Crystal & System & Method & Remark & Transition level above valence band of amorphous InGaZnO4 (+3/+1) [eV] & Transition level above valence band of amorphous InGaZnO4 (+1/0) [eV] \\
\hline
V_O with 2 N substituting for 2 adjacent O, near the amorphous SiO$_2$/amorphous InGaZnO$_4$ interface & 1.6 Å into the amorphous SiO2 from interface 1 & HISS & one site in one model; includes a wider rearrangement of the stack; the same calculation in HSE06 missed its lab check & 2.36 & 2.70 \\